DFT results

## amorphous indium-gallium oxide (1:1 In:Ga), In atom (bonded to 5 O at 2.04 to 2.26 Å) (the higher in coupling of 2 such), defect-free, quenched sample 6
LAK on r²SCAN geometries results
remark: such values missed their lab check, which had only other elements; a learned potential made the glass; the sign means little, as η is near 1
quadrupole coupling constant C_Q of ¹¹⁵In: 214 MHz